First-principles data

Se in place of Si at the interface of NiSi2(001) on Si(001), 1.69×10¹⁴ per cm² | r2SCAN (remark: a lone dopant may differ; an idealized interface; this method failed its lab check) | energy relative to the main interface site (in place of Si, in the interior of NiSi2) 0.72 eV
substitutional S impurity (Ge or Si site) at the Ge-on-Si(111) interface, sheet concentration of 1.95×10¹⁴ atoms/cm² | r2SCAN | energy relative to the main interface site (in place of Si, in the interior of Si) 0.03 eV | energy relative to the main interface site (in place of Si, in the sixth atomic layer of Si) 0.03 eV | energy relative to the main interface site (in place of Si, in the third atomic layer of Si) 0.03 eV | energy relative to the main interface site (in place of Si, in the second atomic layer of Si) 0.00 eV | energy relative to the main interface site (in place of Si, in the first atomic layer of Si) 0.24 eV | energy relative to the main interface site (in place of Ge, in the first atomic layer of Ge) 0.24 eV
substitutional Te at the SiO₂/Si(110) interface, Si site, graded interface model, sheet concentration of 1.59×10¹⁴ atoms/cm² | HSE06 (remark: another sort of site lies lower; energies inside the oxide are probably several eV too high; a lone dopant may differ; an idealized interface; this method failed its lab check) | energy relative to the main interface site (in place of Si, in the interior of Si) 1.20 eV | energy relative to the main interface site (in place of Si, in the first atomic layer of Si) 0.00 eV | energy relative to the main interface site (in place of O, in the interface) -1.46 eV | energy relative to the main interface site (in place of Si, in the interior of SiO2) 5.77 eV
nitrogen substitutional impurity on the carbon site at the interface between SiO₂ and 4H-SiC(0001), sheet concentration of 1.74×10¹⁴ atoms/cm² | HSE06 (remark: a nearly equal site gives another shift; a lone dopant may differ; an idealized interface; this method failed its lab check) | energy relative to the main interface site (in place of C, in the interior of 4H-SiC) 0.10 eV | energy relative to the main interface site (in place of C, in the second atomic layer of 4H-SiC) 0.00 eV
Cl as an interstitial at the interface of SiO2 on Si(110), graded model, 1.59×10¹⁴ per cm² | HSE06 (remark: energies inside the insulator are largely the cost of charging the slab; a lone dopant may differ; an idealized interface; this method failed its lab check) | energy relative to the main interface site (as an interstitial, in the interior of Si) 2.73 eV | energy relative to the main interface site (as an interstitial, in the interface) 0.00 eV
substitutional In on the Al or Ga site at the AlN/GaN(0001) heterointerface, sheet concentration of 2.85×10¹⁴ atoms/cm² | r2SCAN | energy relative to the main interface site (in place of Ga, in the interior of GaN) 0.13 eV | energy relative to the main interface site (in place of Ga, in the fifth atomic layer of GaN) 0.13 eV | energy relative to the main interface site (in place of Ga, in the third atomic layer of GaN) 0.12 eV | energy relative to the main interface site (in place of Ga, in the first atomic layer of GaN) 0.14 eV | energy relative to the main interface site (in place of Al, in the second atomic layer of AlN) 0.00 eV | energy relative to the main interface site (in place of Al, in the interior of AlN) 0.00 eV
F interstitial at the abrupt Si(001)/SiO₂ interface, sheet concentration of 1.69×10¹⁴ atoms/cm² | HSE06 (remark: another sort of site lies lower; energies inside the insulator are largely the cost of charging the slab; an idealized interface; this method failed its lab check) | energy relative to the main interface site (as an interstitial, in the interior of Si) 1.34 eV | energy relative to the main interface site (in place of O, in the interface) -0.36 eV | energy relative to the main interface site (as an interstitial, in the interface) 0.00 eV
Sb-doped NiSi(010)/Si(001) interface (Sb on Si site), sheet concentration of 1.69×10¹⁴ atoms/cm² | HSE06 (remark: an idealized interface; the same calculation in r2SCAN failed its lab check) | energy relative to the main interface site (in place of Si, in the interior of Si) 0.86 eV | energy relative to the main interface site (in place of Si, in the third atomic layer of Si) 0.26 eV | energy relative to the main interface site (in place of Si, in the second atomic layer of Si) 0.16 eV | energy relative to the main interface site (in place of Si, in the first atomic layer of Si) 0.00 eV | energy relative to the main interface site (in place of Si, in the interior of NiSi) 1.04 eV
Pt in place of Ni at the interface of NiSi2(111) on Si(111), type B, 1.95×10¹⁴ per cm² | r2SCAN (remark: an idealized interface; this method failed its lab check) | energy relative to the main interface site (in place of Si, in the interior of Si) 1.39 eV | energy relative to the main interface site (in place of Ni, in the second atomic layer of NiSi2) 0.00 eV | energy relative to the main interface site (in place of Ni, in the interior of NiSi2) 0.24 eV
C54-TiSi₂(010)//Si(001) interface, Ni on Ti site, sheet concentration of 1.35×10¹⁴ atoms/cm² | r2SCAN (remark: another sort of site lies lower; the contact is strongly strained; an idealized interface; this method failed its lab check) | energy relative to the main interface site (as an interstitial, in the interior of Si) 1.38 eV | energy relative to the main interface site (in place of Ti, in the first atomic layer of C54-TiSi2) 0.00 eV | energy relative to the main interface site (in place of Si, in the first atomic layer of Si) -1.27 eV | energy relative to the main interface site (in place of Ti, in the second atomic layer of C54-TiSi2) 0.15 eV | energy relative to the main interface site (in place of Ti, in the third atomic layer of C54-TiSi2) 0.78 eV | energy relative to the main interface site (in place of Ti, in the interior of C54-TiSi2) 1.31 eV
Cl as an interstitial at the interface of Si0.75Ge0.25 on Si(110), 1.19×10¹⁴ per cm² | HSE06 (remark: the alloy is an ordered stand-in) | energy relative to the main interface site (as an interstitial, in the interior of Si) 0.11 eV | energy relative to the main interface site (as an interstitial, in the interface) 0.00 eV | energy relative to the main interface site (as an interstitial, in the interior of Si0.75Ge0.25) 0.03 eV
Ge substituting for Ga at the TiN(111)/GaN(101̄0) interface, sheet concentration of 3.03×10¹⁴ atoms/cm² | HSE06 (remark: a nearly equal site gives another shift; a lone dopant may differ; an idealized interface; the same calculation in r2SCAN failed its lab check on Si and Ge) | energy relative to the main interface site (in place of Ga, in the interior of GaN) 1.91 eV | energy relative to the main interface site (in place of Ga, in the third atomic layer of GaN) 0.84 eV | energy relative to the main interface site (in place of Ga, in the second atomic layer of GaN) 0.00 eV | energy relative to the main interface site (in place of Ti, in the first atomic layer of TiN) 0.06 eV
Cl interstitial at the NiSi/Si interface with NiSi(001) ∥ Si(001), sheet concentration of 1.12×10¹⁴ atoms/cm² | r2SCAN (remark: another sort of site lies lower; the contact is strongly strained; an idealized interface; this method failed its lab check) | energy relative to the main interface site (as an interstitial, in the interior of Si) 2.87 eV | energy relative to the main interface site (as an interstitial, in the interface) 0.00 eV | energy relative to the main interface site (in place of Si, in the first atomic layer of Si) 0.09 eV | energy relative to the main interface site (as an interstitial, in the interior of NiSi) 4.86 eV | energy relative to the main interface site (in place of Si, in the interior of NiSi) 2.99 eV
H interstitial at the interface between Ti₃SiC₂(0001) and 4H-SiC(0001), sheet concentration of 3.05×10¹⁴ atoms/cm² | r2SCAN (remark: a nearly equal site gives another shift; an idealized interface; this method failed its lab check on Si and Ge) | energy relative to the main interface site (as an interstitial, in the interior of 4H-SiC) 2.41 eV | energy relative to the main interface site (as an interstitial, in the interface) 0.00 eV | energy relative to the main interface site (as an interstitial, in the interior of Ti3SiC2) 0.04 eV
S_Ge at the GaAs/Ge(001) heterointerface, sheet concentration of 1.55×10¹⁴ atoms/cm² | r2SCAN | energy relative to the main interface site (in place of Ge, in the interior of Ge) 0.61 eV | energy relative to the main interface site (in place of Ge, in the seventh atomic layer of Ge) 0.60 eV | energy relative to the main interface site (in place of Ge, in the third atomic layer of Ge) 0.62 eV | energy relative to the main interface site (in place of Ge, in the second atomic layer of Ge) 0.00 eV
Cu_i at the SiO₂/Si(001) interface (graded interface model), sheet concentration of 1.69×10¹⁴ atoms/cm² | r2SCAN (remark: energies inside the oxide are probably several eV too high; an idealized interface; this method failed its lab check) | energy relative to the main interface site (as an interstitial, in the interior of Si) -0.01 eV | energy relative to the main interface site (as an interstitial, in the interface) 0.00 eV | energy relative to the main interface site (in place of O, in the interior of SiO2) 1.86 eV | energy relative to the main interface site (as an interstitial, in the interior of SiO2) 1.97 eV